- Ag2Bi (space group No. 191): MACE-MPA-0 (machine-learned potential) (remark: without LO-TO splitting) highest optical phonon frequency at Γ 132 1/cm
- CdHgMg2Se4 (space group Pmm2): PET-OMAD-S (machine-learned potential) (remark: without LO-TO splitting) highest optical phonon frequency at Γ 275 1/cm